[SCAN] face-centered cubic Sc (remark: doubtful: it includes the strain energy of another functional's geometry): energy relative to the hcp structure = 60.48 meV/atom
[EAM (force field)] Ru (space group Im-3m): energy relative to the hcp structure = 216.3 meV/atom